Calculated properties

Compound; Symmetry; System; Method; Remark; Result
tetragonal Ti4SiBi2(101) surface; I4/mcm; 8.9 Å thick film; HSE06 hybrid DFT; -; computed electronic band gap 0.00 eV
monoclinic Ba2Bi2O2Te3; C2/m; neutral Te-site vacancy (6-fold site), 27-atom cell, chemical potentials of the pure elements; rMS-RPBEl; doubtful: it includes the strain energy of another functional's geometry; defect formation energy 1.82 eV
monoclinic ordered Zr0.5Ti0.5Te2; P2/m; In on the Zr site, 1/4 substitution; r²SCAN+rVV10; -; electronic DOS in a window of about ±0.4 eV centered on the Fermi energy 0.360 states/eV per atom
Bi3Se4; R-3m; sheet, 1 layer; r²SCAN+D3(BJ); doubtful; electron work function 4.61 eV